optB88-vdW//rev-vdW-DF2 gives CF₃C(O)CO* → CF₃CO* + CO* on Ir(100) (remark: the same calculation in rev-vdW-DF2 missed its lab check) an activation barrier from the adsorbed reactant of 0.12 eV.
PBEsol ΔSCF on r2SCAN+rVV10 geometries gives a surface Hf atom (bonded to 6 O, and to F of the adsorbate; 1.8 Å below the adsorbate-free surface's top heavy atom) beside intact adsorbed TiF4 on amorphous HfO2 with 6.7 OH per nm² (coverage 0.84 per nm²) (remark: its lab check passed, but had no case like this; one small patch, and a learned potential made the glass; partly dissociated, with a bond stretched by over 18%; its calibration, in a metal, may not carry over; a bond of the surface opens; less sure for a transition metal in a compound) a core-level Hf 4f7/2 binding energy (from the vacuum level of the adsorbate-free surface, calibrated to one measured line) of 20.82 eV.
HSE06 on r2SCAN geometries predicts that an O atom (bonded to 1 In, 1 Ga and 1 Zn; 3.65 Å from the defect) at an O vacancy (charge +2; the missing O was bonded to 1 In and 1 Ga; nearest metals In at 2.3 Å, Zn at 2.9 Å, Ga at 3.1 Å, In at 3.2 Å and In at 3.3 Å) in non-crystalline InGaZnO₄ formed by cooling at 3 kelvin per picosecond (remark: such values missed their lab check; a learned potential made the glass; includes a lasting rearrangement of the glass) has a quadrupole coupling C_Q of ¹⁷O of -3.46 MHz.
r2SCAN+rVV10 gives the band of the Si-O stretch of OH bonded to Si (mixed with the motion of the slab's own bonds; bend of OH bonded to Si; the higher in wavenumber of 2 such; 6 modes per cell) at the reacting site after the step O-H* + MoOCl4 → O-MoOCl3* + HCl on α-cristobalite SiO₂(101) with a single-silanol density of 4.9 nm⁻² (computational cell 1.6 nm² in area) (remark: not checked against measurements; the product may have lower forms) an infrared intensity (per cell, field normal to the surface) of 750 km/mol.
rev-vdW-DF2 gives the reaction Mo(CH2CHCH2)Cp(CO)2(g) + 14/3 O3(g) → Mo(s) + 6 CO2(g) + 4 CO(g) + 5 H2(g) (remark: this method missed its lab check, putting depositions too far uphill) an electronic reaction energy of -29.67 eV, a reaction free energy with each gas at 1 bar (200 °C) of -36.52 eV, a reaction free energy with each gas at 1 bar (300 °C) of -37.77 eV and a reaction free energy with each gas at 1 bar (400 °C) of -39.01 eV.
r2SCAN on HSE06 geometries gives Si on C's site next to interstitial C in 4H-SiC (P63mc) (4H polytype, charge +1, spin 1/2, on the quasi-cubic site of C, about Cs symmetry, nucleus: C with 4 Si at 1.82 to 1.87 Å, 2.7 Å from the atom with the most spin, mean of 2 alike) (remark: this charge is never the stable one; in a test radical the isotropic part was over 25% off the all-electron value) an isotropic ¹³C hyperfine coupling a of 14.0 MHz and an axial ¹³C hyperfine coupling b (A∥ = a + 2b) of 2.04 MHz.
RPBE ΔSCF on r2SCAN+rVV10 geometries predicts that a Br atom (bonded to 3 Pd of the surface) of reacted HBr (split into Br (on Pd) and H (on Pd)) on bare Pd(111) surface (coverage = 0.95/nm2) (remark: not checked against measurements; other products may be lower) has a core-level Br 3d5/2 binding-energy shift (relative to Br bonded to H in gaseous HBr, after adding the adsorbate-free surface's work function) of -3.59 eV.
PBEsol ΔSCF on HSE06 geometries predicts that an O atom (bonded to 3 Hf at 2.05 to 2.11 Å; 2.5 Å from the defect's centre; 2.1 Å into the amorphous HfO2 from the interface) at an O vacancy with added H (charge -1; 1.6 Å into the amorphous HfO2 from the interface) in a stack of amorphous HfO2 on amorphous SiO2 (remark: atoms' shifts narrowly missed their lab check; one small model of the interface; includes a wider rearrangement of the stack; atoms move off their sites) has a core-level O 1s binding-energy shift (relative to the mean line inside the amorphous HfO2 without the defect) of -0.33 eV, an initial-state part of the O 1s shift (relative to the mean line inside the amorphous HfO2 without the defect) of -0.38 eV and a final-state (screening) part of the O 1s shift (relative to the mean line inside the amorphous HfO2 without the defect) of 0.05 eV.
RPBE//rev-vdW-DF2 gives the reaction H2* → 2 H* on Si-terminated C54-TiSi2(111) precovered with 17.6 H per nm² (1.36 nm² cell) (remark: not checked against measurements; the surface itself rearranges; the layer has a lower arrangement that the search missed; the search may have missed a lower arrangement of the layer; may include a further rebuilding of the surface) a reaction energy (each species adsorbed separately) of -0.15 eV.
PBE0-D3(BJ)//ωB97X-D3(BJ) predicts that the reactant complex of the gas-phase ligand exchange Ni(CH2CHCH2)Cp + Al(C2H5)3 → Ni(C2H5)Cp + Al(CH2CHCH2)(C2H5)2 (singlet) (remark: not checked against measurements) has an enthalpy at 298 K relative to the separated reactants of -33.6 kJ/mol.
r2SCAN meta-GGA predicts that substitutional B_Si near the interface of HfO₂ with an Si(001) substrate (located 0.0 Å into the amorphous HfO₂ film from interface 1, the upper (001) silicon surface) (remark: one site in one model; shallow levels aren't counted; includes a wider rearrangement of the stack) has a stable charge with the Fermi level at the VBM of Si of 1 e and a stable charge with the Fermi level at the CBM of Si of -1 e.
LAK on r2SCAN geometries gives an O atom (bonded to 4 Zn; 3.50 Å from the defect) at an O vacancy (charge +2; the missing O was bonded to 4 Zn; nearest metals Zn at 2.1 Å, Zn at 2.6 Å, Zn at 2.7 Å, Zn at 2.8 Å and Zn at 3.4 Å) in amorphous Ga-Zn oxide (Ga:Zn = 1:5) (remark: such values missed their lab check; a learned potential made the glass) a quadrupole coupling C_Q of ¹⁷O of -2.97 MHz.
r2SCAN meta-GGA predicts that zirconium-doped GaAs (F-43m) with a dopant concentration of 3.4×10²⁰ atoms/cm³ (1.56% of the gallium replaced) (periodic charge-neutral doping, pristine r2SCAN lattice constants, SOC not included) (remark: not checked against measurements; dopant states pin the Fermi level, so the carrier count is an estimate) has a magnetic moment per dopant of 0.93 μB, a magnetic moment on Zr of 0.48 μB and a magnetic moment on Zr's neighbors of -0.04 μB.
ωB97X-D3(BJ) predicts that gas-phase protolytic ligand exchange between IrF₆ and (CH₃)₂NNH₂ forming Ir(CH₃N(CH₃)NH)F₅ and HF has a Ir-F distance (reacting bond in the first reactant) of 1.83 Å, a Ir-F Mayer bond order (reacting bond in the first reactant) of 0.96, a Hirshfeld charge on the Ir in the first reactant of 0.87 e, a H-N distance (reacting bond in the second reactant) of 1.01 Å and a H-N Mayer bond order (reacting bond in the second reactant) of 0.99.
r2SCAN meta-GGA predicts that cubic SrTiO3 (Pm-3m) with Zr on 6.25% of the Ti sites (1.0×10²¹ cm⁻³) (periodic array of neutral dopants, at the undoped r2SCAN lattice) (remark: not checked against measurements; forms that distort the whole host were lower) has a mean linear lattice strain if the cell were freed of 0.392 %, a linear lattice strain per dopant density of 3.74 Å³ and a theoretical change in the band gap from the dopants' lattice strain alone of -0.026 eV.
PBEsol ΔSCF on r2SCAN+rVV10 geometries predicts that a surface Si atom (bonded to 3 N, and to O of the adsorbate; 0.2 Å above the adsorbate-free surface's top heavy atom) beside intact adsorbed H2O on bare (10-10) β-Si₃N₄ (coverage = 0.76/nm2) (remark: its lab check passed, but had no case like this) has a core-level Si 2p3/2 binding energy (from the vacuum level of the adsorbate-free surface, calibrated to one measured line) of 108.42 eV and a core-level Si 2p3/2 binding-energy shift (relative to the substrate's own line) of 1.15 eV.